DFT results

V_N near the Si3N4/GaN(1-100) interface, d = 1.6 Å from interface 2 into GaN, NN: 4 Ga
functional: TASK
remark: one site in one model; a metastable level in HSE06; the same calculation in HSE06 missed its lab check
transition level above valence band of GaN (+2/+1): 0.17 eV

O vacancy with 2 N in place of 2 O beside it near the interface of Al2O3 on GaN(0001), 0.8 Å inside the a-Al2O3 layer, measured from interface 1 with the Ga-face (0001) of GaN
functional: TASK
remark: one site in one model; one charge is only metastable; the glass itself may hold the carrier; the defect moves or rebonds away from this site; includes a wider rearrangement of the stack; the same calculation in HSE06 missed its lab check
transition level above valence band of GaN (+1/0): -0.13 eV

Si_Ga near the SiO2/GaN heterointerface on the polar faces, SiO2/GaN interface 1, gallium-polar (0001) orientation of the GaN, 3.3 Å into the GaN
functional: TASK
remark: one site in one model; one charge is only metastable; the same calculation in HSE06 missed its lab check
transition level above valence band of GaN (0/-1): 3.35 eV

interface-adjacent O interstitial in the Al2SiO5/GaN(0001) heterostructure, 5.4 Å into the GaN from interface 2, the N face, (000-1), of GaN against Al2SiO5, bonded to 4 Ga at charge +2, bonded to 3 Ga at charge -2
functional: TASK
remark: one site in one model; includes a wider rearrangement of the stack; the defect moves or rebonds away from this site; the same calculation in HSE06 missed its lab check
transition level above valence band of GaN (+2/+1): 1.16 eV
transition level above valence band of GaN (+1/0): 1.17 eV